Calculated properties

SrTl₂ (space group P6₃/mmc) was studied in DFT (LDA), where its N(E) within ~0.4 eV of E_F equals 0.298 states/eV per atom.
Within DFT-r2SCAN, TaNbCN (space group P3m1) ((2,2) superlattice) is found to have a N(E) within ~0.4 eV of E_F of 0.349 states/eV per atom.
SnSb (space group P6/mmm) ((3,3) superlattice) was studied in TPSS, where its N(E) within ~0.4 eV of E_F equals 0.543 states/eV per atom.
FePdNiPt (space group P4/mmm) ((1,1) superlattice) was studied in WC, where its N(E) within ~0.4 eV of E_F equals 0.949 states/eV per atom, its spin polarization around the Fermi energy equals -54.74 % and its largest atomic spin magnetic moment equals 3.118 μ_B.